Simulation summary

| Crystal | Symmetry | System | Theory | Result |
|---|---|---|---|---|
| Au₄Al intermetallic | P2₁3 | (0 0 1) surface plane, 13.8 Å film | r²SCAN+SOC | density of states within about 0.2 eV of the Fermi energy 0.311 states/eV per atom |
| Ga8Te3Se5 | Cm | sheet, 2 layers | r²SCAN+rVV10 | cleavage energy 0.3 J/m² |